Simulation summary

Within r2SCAN+SOC, Sr2Fe2OS2Cl2 (I4/mmm, #139) (uniaxially strained by +2% along [001]) is found to have a N(E) within ~0.2 eV of E_F of 0.314 states/eV per atom, a largest on-site spin moment of 3.575 μB and a maximum absolute site-resolved orbital moment m_orb of 0.041 μB.